DFT results

According to DFT (LDA), monoclinic Au8Zn2Mg [C2/m, No. 12] (remark: doubtful: it includes the strain energy of another functional's geometry) has a formation enthalpy of -0.3 eV atom⁻¹.

At the RPA@r²SCAN level, tetragonal Sr2IrH5 [I4mm, No. 107] shows a formation enthalpy of -0.6 eV atom⁻¹.

According to hybrid DFT (HSE06), monoclinic TaCr2MnO8 [Cm, No. 8] (remark: doubtful: it includes the strain energy of another functional's geometry) has a formation enthalpy of -2.2 eV atom⁻¹.

According to LAK, orthorhombic ZrTi5Ga2O2 [Amm2, No. 38] (remark: doubtful: it includes the strain energy of another functional's geometry) has a formation enthalpy of -1.4 eV atom⁻¹.

At the DFT (PBEsol) level, tetragonal Ag2ZnSiO4 [I-4, No. 82] shows a formation enthalpy of -1.5 eV atom⁻¹.

At the rev-vdW-DF2 level, SnZr2Se3Te3 [P3m1] shows a formation enthalpy of -0.8 eV atom⁻¹.

At the PET-OMat-S+D3(BJ) (machine-learned potential) level, In4C2SSe [I-4] shows a formation enthalpy of 0.2 eV atom⁻¹.

According to DFT (r2SCAN), C36H30O6 [P-1] (remark: doubtful: it includes the strain energy of another functional's geometry) has a formation enthalpy of -0.1 eV atom⁻¹.

According to DFT (r2SCAN), tetragonal ThCuSbO [P4/nmm, No. 129] has a formation enthalpy of -1.9 eV atom⁻¹.

At the hybrid DFT (HSE06) level, tetragonal LiZrPt2 [P4/mmm, No. 123] (remark: doubtful: it includes the strain energy of another functional's geometry) shows a formation enthalpy of -1.0 eV atom⁻¹.

At the DFT (PBEsol) level, monoclinic LuAlTa2O8 [P2, No. 3] shows a formation enthalpy of -3.1 eV atom⁻¹.

According to DFT (PBEsol), Mn4AuAl5 [P4/mmm] has a formation enthalpy of -0.3 eV atom⁻¹.

At the hybrid DFT (HSE06) level, Mn2GeSn [P4/mmm] (remark: not the ground state; doubtful: it includes the strain energy of another functional's geometry) shows a formation enthalpy of 0.5 eV atom⁻¹.

According to SG4, Ta2PdPtGe2 [Pmc21] has a formation enthalpy of -0.5 eV atom⁻¹.

At the SevenNet-0 (machine-learned potential) level, orthorhombic SrAu2GeS2Se2 [P21212, No. 18] (ordered, space group P21212, 54% unlike pairs) shows a formation enthalpy of -0.7 eV atom⁻¹.

At the GAM level, Co6Zn3Al2Ga [Cmmm] (remark: doubtful: it includes the strain energy of another functional's geometry) shows a formation enthalpy of -0.2 eV atom⁻¹.

According to revTPSS, monoclinic Na6ZnSn2 [C2/m, No. 12] (remark: doubtful: it includes the strain energy of another functional's geometry) has a formation enthalpy of -0.2 eV atom⁻¹.

At the DFT (LDA) level, orthorhombic Hf2Ga3 [Cmcm, No. 63] (remark: doubtful: it includes the strain energy of another functional's geometry) shows a formation enthalpy of -0.5 eV atom⁻¹.

At the DFT (r2SCAN) level, orthorhombic Cd5S3Te2 [Imm2, No. 44] shows a formation enthalpy of -0.7 eV atom⁻¹.

At the PET-OMat-S (machine-learned potential) level, hexagonal PtZn2Sn [P63/mmc, No. 194] shows a formation enthalpy of -0.2 eV atom⁻¹.

According to rSCAN, cubic palladium(II) fluoride [Fm-3m, No. 225] has a formation enthalpy of -1.0 eV atom⁻¹. When PdF2 (phase not stated) is measured, the formation enthalpy is -112 kcal/mol, or -1.62 eV/atom (298 K).

According to DFT (r2SCAN), hexagonal Mg3AlB8 [P6/mmm, No. 191] has a formation enthalpy of -0.2 eV atom⁻¹.

At the SevenNet-0 (machine-learned potential) level, TaRhCoZn [I-4m2] shows a formation enthalpy of -0.4 eV atom⁻¹.

At the DFT (PBEsol) level, orthorhombic BaPdP2 [Cmcm, No. 63] shows a formation enthalpy of -0.9 eV atom⁻¹.

At the N12 level, monoclinic La2C2As4ClF [Pm, No. 6] shows a formation enthalpy of -0.6 eV atom⁻¹.

According to DFT (r2SCAN), tetragonal BaPdSiGe2 [I4mm, No. 107] has a formation enthalpy of -0.6 eV atom⁻¹.

At the PET-MAD-S 1.6 (machine-learned potential) level, monoclinic Ge5SiC4 [Cm, No. 8] shows a formation enthalpy of 0.7 eV atom⁻¹.

According to hybrid DFT (HSE06), SrCaTeO5 [Cm] (remark: doubtful: it includes the strain energy of another functional's geometry) has a formation enthalpy of -2.1 eV atom⁻¹.

At the MACE-MPA-0 (machine-learned potential) level, tetragonal Co3Cu2Pd2Ni [P-4m2, No. 115] shows a formation enthalpy of 0.1 eV atom⁻¹.

According to PET-OMat-S (machine-learned potential), orthorhombic VCo4Ga3 [Cmmm, No. 65] (ordered, space group Cmmm, 42% unlike pairs) has a formation enthalpy of -0.3 eV atom⁻¹.

According to MACE-MPA-0 (machine-learned potential), cubic YAuZn4 [F-43m, No. 216] has a formation enthalpy of -0.2 eV atom⁻¹.

According to OFR2, rhombohedral HfTi3CrC5 [R3m, No. 160] has a formation enthalpy of -0.8 eV atom⁻¹.